Computed values

With HSE06 on r²SCAN+rVV10 geometries, we obtain for polar o-Hf$_{0.5}$Zr$_{0.5}$O$_{2}$ with 12.5% of the cations replaced by Sc and 3.12% of the O sites left vacant as compensation ((001) film, +2% biaxial strain, Hf$_{14}$Zr$_{14}$Sc$_{4}$O$_{62}$ SQS cell, homogeneous polarization switching with polar and spacer layers interchanged) (remark: not checked against measurements) a ferroelectric switching barrier of 22.3 meV per formula unit. Calculations on polar o-Hf$_{0.5}$Zr$_{0.5}$O$_{2}$ with 3.12% of the cations replaced by Sr and 1.56% of the O sites left vacant as compensation ((001) film, -1% biaxial strain, Zr$_{16}$Hf$_{15}$SrO$_{63}$ SQS cell, homogeneous polarization switching with polar and spacer layers interchanged) with LDA (remark: not checked against measurements) yield a ferroelectric switching barrier of 56.4 meV per formula unit, a relative energy of the reversed state (initial state = 0, dopants not redistributed) of 25.1 meV per formula unit and a spontaneous polarization P$_{s}$ (half the switched charge along c) of 54.3 μC/cm2.